Computed values

According to r2SCAN+rVV10, neutral interstitial hydrogen (Hᵢ) in BaSrSe₂O₆ (R-3) (30-site supercell, all Δμ = 0 relative to the elemental phases) has an energy of formation of 0.48 eV. According to r²SCAN, neutral interstitial lithium (Liᵢ) in Pb₃SnSe₄ (I4/mmm) (32-site supercell, all Δμ = 0 relative to the elemental phases) has an energy of formation of -0.41 eV. At the SOGGA level, a neutral gold monovacancy (V_Au) in MnAu₂Al (P6₃/mmc) (32-site supercell, all Δμ = 0 relative to the elemental phases) (remark: doubtful: it includes the strain energy of another functional's geometry) shows an energy of formation of 1.49 eV. According to optPBE-vdW, neutral interstitial hydrogen (Hᵢ) in La₅CSe₄ (I4) (40-site supercell, all Δμ = 0 relative to the elemental phases) (remark: doubtful: it includes the strain energy of another functional's geometry) has an energy of formation of -0.27 eV.